## BaCaTiF7 (space group P2_1/c, No. 14)
r²SCAN+U results
conduction-band density-of-states effective mass: 28 m_e
effective DOS N_c (T = 300 K): 3.7e+21 cm⁻³
splitting between the lowest CB and the next like-spin CB: 0.00 eV
spin splitting between the conduction band edges: 0.64 eV
m*_DOS,h: 20 m_e
hole effective density of states (Nv) at 300 K: 2.2e+21 cm⁻³

## Sc2SnSe4 (space group C2/m)
r²SCAN+rVV10 results
conduction-band density-of-states effective mass: 0.96 m_e
effective DOS N_c (T = 300 K): 2.4e+19 cm⁻³
energy separation to the next conduction band: 0.47 eV
hole effective mass m_p*: 0.53 m_e
m*_DOS,h: 0.64 m_e
hole effective density of states (Nv) at 300 K: 1.3e+19 cm⁻³

## K2SeCl4 (space group I4/mmm, No. 139)
r²SCAN+rVV10 results
conduction-band density-of-states effective mass: 3.3 m_e
effective DOS N_c (T = 300 K): 1.5e+20 cm⁻³
energy separation to the next conduction band: 0.67 eV
hole effective mass m_p*: 8.6 m_e
m*_DOS,h: 15 m_e
hole effective density of states (Nv) at 300 K: 1.4e+21 cm⁻³

## TlTiVF6 (space group C2/c)
HSE06 results
conduction-band density-of-states effective mass: 31 m_e
effective DOS N_c (T = 300 K): 4.4e+21 cm⁻³
m*_DOS,h: 31 m_e
hole effective density of states (Nv) at 300 K: 4.4e+21 cm⁻³

## Mn3(PO4)2 (space group P2_1/c, No. 14)
r²SCAN+U results
conduction-band density-of-states effective mass: 0.53 m_e
effective DOS N_c (T = 300 K): 9.7e+18 cm⁻³
splitting between the lowest CB and the next like-spin CB: 0.91 eV
hole effective mass m_p*: 6.8 m_e
m*_DOS,h: 6.3 m_e
hole effective density of states (Nv) at 300 K: 3.9e+20 cm⁻³

## K2LaPrS4 (space group P2/m, No. 10)
r²SCAN+rVV10 results
conduction-band density-of-states effective mass: 1.0 m_e
effective DOS N_c (T = 300 K): 2.6e+19 cm⁻³
energy separation to the next conduction band: 0.03 eV
hole effective mass m_p*: 1.3 m_e
m*_DOS,h: 2.1 m_e
hole effective density of states (Nv) at 300 K: 7.8e+19 cm⁻³

## Y4CoSe3 (space group P2/c, No. 13)
r²SCAN results
conduction-band density-of-states effective mass: 1.3 m_e
effective DOS N_c (T = 300 K): 3.7e+19 cm⁻³
splitting between the lowest CB and the next like-spin CB: 0.02 eV
hole effective mass m_p*: 1.6 m_e
m*_DOS,h: 2.9 m_e
hole effective density of states (Nv) at 300 K: 1.2e+20 cm⁻³

## C10H10F2S2 (space group P-1, No. 2)
r²SCAN+rVV10 results
conduction-band density-of-states effective mass: 4.6 m_e
effective DOS N_c (T = 300 K): 2.5e+20 cm⁻³
energy separation to the next conduction band: 0.09 eV
hole effective mass m_p*: 12 m_e
m*_DOS,h: 10 m_e
hole effective density of states (Nv) at 300 K: 7.9e+20 cm⁻³

## AgCuHgF6 (space group P42nm)
r²SCAN results
conduction-band density-of-states effective mass: 1.2 m_e
effective DOS N_c (T = 300 K): 3.3e+19 cm⁻³
splitting between the lowest CB and the next like-spin CB: 0.00 eV
spin splitting between the conduction band edges: 1.29 eV
hole effective mass m_p*: 9.4 m_e
m*_DOS,h: 14 m_e

## HgGa2SeS3 (space group P1)
r²SCAN results
conduction-band density-of-states effective mass: 0.20 m_e
effective DOS N_c (T = 300 K): 2.3e+18 cm⁻³
energy separation to the next conduction band: 1.84 eV
hole effective mass m_p*: 0.95 m_e
m*_DOS,h: 1.5 m_e
hole effective density of states (Nv) at 300 K: 4.7e+19 cm⁻³

## RbYO2 (space group R-3m)
r²SCAN results
conduction-band density-of-states effective mass: 1.3 m_e
effective DOS N_c (T = 300 K): 3.9e+19 cm⁻³
energy separation to the next conduction band: 2.44 eV
hole effective mass m_p*: 2.2 m_e
m*_DOS,h: 9.6 m_e
hole effective density of states (Nv) at 300 K: 7.4e+20 cm⁻³

## Rb2KAlP2 (space group Ibam, No. 72)
r²SCAN+rVV10 results
conduction-band density-of-states effective mass: 0.25 m_e
effective DOS N_c (T = 300 K): 3.1e+18 cm⁻³
energy separation to the next conduction band: 0.87 eV
hole effective mass m_p*: 1.2 m_e
m*_DOS,h: 1.9 m_e
hole effective density of states (Nv) at 300 K: 6.6e+19 cm⁻³

## Ag3UCl2F6 (space group C2/m, No. 12)
r²SCAN+U results
conduction-band density-of-states effective mass: 39 m_e
effective DOS N_c (T = 300 K): 6e+21 cm⁻³
splitting between the lowest CB and the next like-spin CB: 0.00 eV
spin splitting between the conduction band edges: 0.06 eV
hole effective mass m_p*: 2.2 m_e
m*_DOS,h: 2.6 m_e

## Ba2CeBr8 (space group C2/m, No. 12)
r²SCAN+rVV10 results
conduction-band density-of-states effective mass: 30 m_e
effective DOS N_c (T = 300 K): 4.2e+21 cm⁻³
energy separation to the next conduction band: 0.10 eV
hole effective mass m_p*: 1.1 m_e
m*_DOS,h: 2.9 m_e
hole effective density of states (Nv) at 300 K: 1.2e+20 cm⁻³

## AgCoIrF6 (space group P-31c, No. 163)
r²SCAN+U results
conduction-band density-of-states effective mass: 0.55 m_e
effective DOS N_c (T = 300 K): 1e+19 cm⁻³
splitting between the lowest CB and the next like-spin CB: 0.34 eV
hole effective mass m_p*: 7.9 m_e
m*_DOS,h: 11 m_e
hole effective density of states (Nv) at 300 K: 9.3e+20 cm⁻³

## ZrSnSe3 (space group Pnma, No. 62)
r²SCAN+rVV10 results
conduction-band density-of-states effective mass: 3.1 m_e
effective DOS N_c (T = 300 K): 1.4e+20 cm⁻³
energy separation to the next conduction band: 0.00 eV
hole effective mass m_p*: 0.69 m_e
m*_DOS,h: 1.2 m_e
hole effective density of states (Nv) at 300 K: 3.2e+19 cm⁻³

## cavoite (CaV3O7)
r²SCAN+U results
conduction-band density-of-states effective mass: 16 m_e
effective DOS N_c (T = 300 K): 1.6e+21 cm⁻³
splitting between the lowest CB and the next like-spin CB: 0.00 eV
hole effective mass m_p*: 11 m_e
m*_DOS,h: 11 m_e
hole effective density of states (Nv) at 300 K: 9.6e+20 cm⁻³

## CsSi (space group I4_1/acd, No. 142)
r²SCAN results
conduction-band density-of-states effective mass: 1.1 m_e
effective DOS N_c (T = 300 K): 3e+19 cm⁻³
energy separation to the next conduction band: 0.00 eV
hole effective mass m_p*: 2.3 m_e
m*_DOS,h: 1.9 m_e
hole effective density of states (Nv) at 300 K: 6.5e+19 cm⁻³

## Sr3Ce2ZrN6 (space group C2/m)
r²SCAN results
conduction-band density-of-states effective mass: 1.4 m_e
effective DOS N_c (T = 300 K): 4e+19 cm⁻³
energy separation to the next conduction band: 0.13 eV
hole effective mass m_p*: 1.5 m_e
m*_DOS,h: 3.4 m_e
hole effective density of states (Nv) at 300 K: 1.6e+20 cm⁻³

## MgVO3 (space group Cmcm, No. 63)
r²SCAN+U results
conduction-band density-of-states effective mass: 8.1 m_e
effective DOS N_c (T = 300 K): 5.8e+20 cm⁻³
splitting between the lowest CB and the next like-spin CB: 0.10 eV
hole effective mass m_p*: 48 m_e
m*_DOS,h: 36 m_e
hole effective density of states (Nv) at 300 K: 5.4e+21 cm⁻³

## ZnB12H12 (space group P-1, No. 2)
r²SCAN+rVV10 results
conduction-band density-of-states effective mass: 4.0 m_e
effective DOS N_c (T = 300 K): 2e+20 cm⁻³
energy separation to the next conduction band: 0.00 eV
hole effective mass m_p*: 6.0 m_e
m*_DOS,h: 11 m_e
hole effective density of states (Nv) at 300 K: 9.2e+20 cm⁻³

## TiVO3 (space group P1, No. 1)
r²SCAN+U results
conduction-band density-of-states effective mass: 4.8 m_e
effective DOS N_c (T = 300 K): 2.7e+20 cm⁻³
splitting between the lowest CB and the next like-spin CB: 0.08 eV
spin splitting between the conduction band edges: 0.11 eV
hole effective mass m_p*: 14 m_e
m*_DOS,h: 13 m_e

## TiCl4 (space group P2_1/c, No. 14)
r²SCAN+rVV10 results
conduction-band density-of-states effective mass: 18 m_e
effective DOS N_c (T = 300 K): 1.9e+21 cm⁻³
energy separation to the next conduction band: 0.00 eV
hole effective mass m_p*: 8.0 m_e
m*_DOS,h: 10 m_e
hole effective density of states (Nv) at 300 K: 7.9e+20 cm⁻³

## MgNbVO6 (space group P4_2nm, No. 102)
r²SCAN results
conduction-band density-of-states effective mass: 5.7 m_e
effective DOS N_c (T = 300 K): 3.4e+20 cm⁻³
energy separation to the next conduction band: 0.25 eV
hole effective mass m_p*: 2.1 m_e
m*_DOS,h: 2.3 m_e
hole effective density of states (Nv) at 300 K: 8.5e+19 cm⁻³